Simulation summary

PBEsol+DMFT run on Ni5SiAs in P4/mmm, +0.5% uniaxial strain along [001] finished: calculated bandgap = 0.00 eV
LDA run on Zr2SnS5Se in P3m1, under 2 GPa finished: calculated bandgap = 0.28 eV